Computed values

Crystal  Theory  Remark  Computed lower sheet's gap [eV]  Computed upper sheet's gap [eV]
ZrSe2 on PdSe2  HSE06 with r²SCAN's spin-orbit shift  -  2.252  1.075
vertical ZrSeS/MoSTe heterostructure of monolayers  HSE06 with r²SCAN's spin-orbit shift  unreliable, as it has next to no gap  1.490  1.376
vertical HfSSe/InSe heterostructure of monolayers  HSE06 with r²SCAN's spin-orbit shift  -  2.388  1.411
vertical HfSSe/Mo0.25W0.75Se2 heterostructure of monolayers  HSE06 with r²SCAN's spin-orbit shift  -  1.741  1.411